Simulation summary

With r2SCAN, we obtain for the oxygen monovacancy in the near-interface region of nitrogen-incorporated SiO2 on the 4H-SiC polar faces (in a-SiO2 at a distance of 4.6 Å from interface 1, where the 4H-SiC (0001) Si face meets nitrided SiO2, position coordinated to 2 Si) (remark: one site in one model; a metastable level in HSE06; the same calculation in HSE06 missed its lab check) an ε(+2/+1) − E_VBM, 4H-SiC of 0.01 eV.